hexagonal caesium magnesium bromide(101̄0) [P6₃/mmc, #194], 6.5-Å-thick slab
functional: LAK
remark: doubtful: it includes the strain energy of another functional's geometry
surface energy: 0.14 J/m²

trigonal ZnLiNaTe₂(112̄0) [P3m1, #156], 8.8-Å-thick slab
functional: HSE06
surface energy: 0.26 J/m²

tetragonal AuFe₂Zr₃(101) [P4/mmm, #123], 11.8-Å-thick slab
functional: r2SCAN
remark: doubtful: it includes the strain energy of another functional's geometry
surface energy: 2.08 J/m²

CaAuIn [Pnma], (100) surface, 7.3 Å film
functional: HSE12
remark: doubtful: it includes the strain energy of another functional's geometry
surface energy: 0.91 J/m²

hexagonal HfLaGe₃(112̄0) [P6₃/mmc, #194], 9.6-Å-thick slab
functional: PET-MAD-S 1.6 (machine-learned potential)
surface energy: 1.30 J/m²

tetragonal Au₄Sc(001) [I4/m, #87], 8.1-Å-thick slab
functional: PET-OMat-S (machine-learned potential)
surface energy: 1.20 J/m²

YNbSi [P4/nmm], (100) surface, 7.9 Å film
functional: SOGGA
remark: doubtful: it includes the strain energy of another functional's geometry
surface energy: 2.02 J/m²

tetragonal AlZnFe₂(100) [I4̄m2, #119], 7.2-Å-thick slab
functional: HSE06
remark: doubtful: it includes the strain energy of another functional's geometry
surface energy: 1.64 J/m²